First-principles data

Within rev-vdW-DF2, CH₃N(CH₃)CH₂CHCH₂/Ni₂Al₃(101̄1) (Al-terminated) (remark: this method missed its lab check on binding energies) is found to have an adsorption Gibbs free energy ΔG_ads(T, p) at T = 200 °C and p = 10 Pa, harmonic approximation of -1.07 eV, an adsorption Gibbs free energy ΔG_ads(T, p) at T = 300 °C and p = 10 Pa, harmonic approximation of -0.75 eV and an adsorption Gibbs free energy ΔG_ads(T, p) at T = 400 °C and p = 10 Pa, harmonic approximation of -0.44 eV.
Within RPBE//rev-vdW-DF2, NO/NiAl(100) (Al-terminated) (remark: the same calculation in rev-vdW-DF2 missed its lab check on binding energies) is found to have an adsorption Gibbs free energy ΔG_ads(T, p) at T = 200 °C and p = 10 Pa, harmonic approximation of -1.93 eV, an adsorption Gibbs free energy ΔG_ads(T, p) at T = 300 °C and p = 10 Pa, harmonic approximation of -1.67 eV and an adsorption Gibbs free energy ΔG_ads(T, p) at T = 400 °C and p = 10 Pa, harmonic approximation of -1.41 eV.